an O vacancy with added H and Cl near the interface of SiO2 on Si0.75Ge0.25(001) strained to Si (0.3 Å into the Si0.75Ge0.25 from interface 1) was studied in HISS (remark: one site in one model; not checked against measurements), where its energy to remove the bound H and Cl as free atoms at constant charge 0 equals 5.54 eV, its binding energy (positive if bound) relative to a free H atom and a free Cl atom (Fermi level at the VBM of Si0.75Ge0.25) equals 5.54 eV, its binding energy (positive if bound) relative to a free H atom and a free Cl atom (Fermi level at mid-gap of Si0.75Ge0.25) equals 5.54 eV and its binding energy (positive if bound) relative to a free H atom and a free Cl atom (Fermi level at the CBM of Si0.75Ge0.25) equals 5.54 eV.